Q: What does r2SCAN+D3(BJ) give for the H(O) defect (site 3 of 3) in O5Ta2 (#65) (10% H doping)?
A: The net spin moment of the cell is 0.920 μB and the largest spin moment on one atom is 0.172 μB.

Task: estimate the r2SCAN result for the Si(Al) defect in AlCl6Cs2Li (#225) (sublattice concentration 1/4).
Answer: lattice constant a 10.10 Å, mean distance from the doped site to its 6 nearest neighbours 2.404 Å and change in volume per atom 0.498 %

Task: estimate the PBEsol result for MnFePtNi9 (Amm2).
Answer: volume 11 Å³/atom

Q: What does PBEsol give for Ba4BiI5 (#71)?
A: The energy of formation is -1.8 eV/atom.

Task: estimate the rVV10 result for a sheet of VSe2H (R3m) (5 layers) (remark: doubtful).
Answer: electron affinity 4.6 eV

Q: What does GW (G0W0 from r2SCAN) give for As substituting for Si in Mg2SiO4 (Cmc21) (1 in 6)?
A: The computed widest gap near the Fermi level is 2.580 eV and the computed gap between filled and empty levels is 2.347 eV.
When undoped Mg2SiO4 (forsterite, Pnma) is measured, the band gap is 8.4 eV (single crystal).

Q: What does LDA give for a neutral K interstitial in K2NaMnCl6 (I4/m) (30-atom cell)?
A: The net spin moment of the cell is 13 μB and the largest spin moment on one atom is 4.499 μB.

Task: estimate the optB88-vdW result for MgAg2SiTe4 (I-42m).
Answer: volume 32 Å³/atom

Q: What does r2SCAN+SOC give for the Vac(N)^{0} defect in Ge3NZr5 (#193) (36-atom simulation cell, with respect to the elemental phases) (remark: doubtful: it includes the strain energy of another functional's geometry)?
A: The defect formation energy is 3.3 eV.

Q: What does r2SCAN give for AcHO2(100) (#4) (4.2 Å thick film)?
A: The computed smallest direct gap is 3.658 eV.

Q: What does rVV10 give for MoS6Te2W2Zr (#44)?
A: The volume is 22 Å³/atom.

Task: estimate the OFR2 result for In substituting for Ta in TaS2 (R-3m) (8.33% In) (remark: doubtful: the cells may differ in a second way, such as a distortion that only some of them made, so their differences needn't come from the stated change).
Answer: density of states within about 0.4 eV of the Fermi level 0.313 states/eV per atom